First-principles data

Pt₅Zn₃ [Cmmm], +1% uniaxial deformation along [001] | TM | average DOS within approximately ±0.2 eV of the Fermi level 0.530 states/eV per atom
Cd₄Sb₂S [I4/mmm] | r²SCAN+SOC | atomic volume 27.8 Å^3/atom
Nb₃Ti₂Mo₂ [R-3m] | PBEsol | elastic modulus C33 280.5 GPa | elastic modulus C44 58.70 GPa | ν_H 0.366 | longitudinal acoustic velocity (polycrystalline average) 5.540 km s⁻¹ | transverse elastic wave velocity in the polycrystal 2.543 km s⁻¹ | Debye temperature from elastic constants 335.8 K
Cd₂AlIn₃S₈ [R-3m] | PBEsol | E_f -0.73 eV/atom
Co₂NiAg [P2₁/m] | PET-OMat-S (machine-learned potential) | Hill shear modulus 58.64 GPa | Hill Young's modulus E_H 155.7 GPa | ν_H 0.328 | longitudinal acoustic velocity (polycrystalline average) 4.947 km s⁻¹ | transverse elastic wave velocity in the polycrystal 2.504 km s⁻¹ | Debye temperature from elastic constants 358.9 K
thallium(I) selenide (Tl₂Se) [P-3m1], constrained to the In₂Se lattice | LDA | average DOS within approximately ±0.2 eV of the Fermi level 0.192 states/eV per atom
titanium disulfide (TiS₂) [R-3m], under 3 GPa | HSE06+D3(BJ) (remark: doubtful) | computed band gap E_g 0.44 eV; vs experimental value: TiS2 (P-3m1) at ambient pressure: band gap 0.2 eV (approximate, degenerate semiconductor)
Ru₃NiAl₆ [Amm2] | HSE06 | computed band gap E_g 0.00 eV